First-principles data

| Compound | Symmetry | Theory | Result |
|---|---|---|---|
| C8H12N6NiO6 | P21/c, no. 14 | HSE06 hybrid DFT | calculated VBM–CBM gap 5.22 eV |
| Y3Mg3IrCuAg | P-6 | r2SCAN meta-GGA | calculated VBM–CBM gap 0.00 eV |
| intermetallic CaLaNi2 | Amm2, no. 38 | r2SCAN meta-GGA | G 19.5 GPa; tensile modulus 51.1 GPa; Poisson's ratio ν 0.31; density 5.51 g/cm^3; bulk modulus B 43.8 GPa; universal anisotropy factor AU 0.42 |
| intermetallic Ba2PdCu | P21/m, no. 11 | r2SCAN meta-GGA | interband ε2 at 3 eV 10; interband ε2 at 5 eV 2.9 |
| LaFeNiP2 | I-4m2 | r2SCAN meta-GGA | bulk elastic modulus 107 GPa |
| CuBe2Cl6 | C2/c | r2SCAN+U+rVV10 | EFG tensor eigenvalue Vzz for Cu -12.4 ×10²¹ V/m²; ηQ(Cu) 0.08; magnitude of the Cu quadrupole coupling constant 65.7 MHz; highest Cu NQR frequency 32.9 MHz; EFG tensor eigenvalue Vzz for Be 0.064 ×10²¹ V/m²; ηQ(Be) 0.97 |
| intermetallic MgFeRu4Ga2 | P4/mmm, no. 123 | r2SCAN meta-GGA | nearest-neighbour Fe–Ru distance 2.56 Å; nearest-neighbour Ru–Ga distance 2.56 Å; nearest-neighbour Mg–Ru distance 2.64 Å |
| LaIBr2 | Cmcm, no. 63 | HSE06 hybrid DFT | calculated Eg^dir 3.32 eV; calculated band-gap energy (incl. SOC) 2.92 eV; calculated smallest same-k valence-to-conduction gap with SOC 3.21 eV |